First-principles data

With r2SCAN, we obtain for Ti substituting for Al at the coincidence interface of RhAl(110) with O-terminated α-quartz SiO2(0001) (one solute atom per 1.25 nm², matched at 10:6 surface cells, rotated by 0°, SiO2 strained by 0.9% and -1.1%) (remark: not checked against measurements; an idealized interface, with no sites tried inside the SiO2; the partner has distorted; the conductor would break within itself first; the fracture surfaces are metastable; the bare oxygen-rich face may have a lower form) a free-surface segregation energy from a substitutional site in bulk RhAl (negative if bound) (solute on the RhAl fracture surface) of -0.34 eV.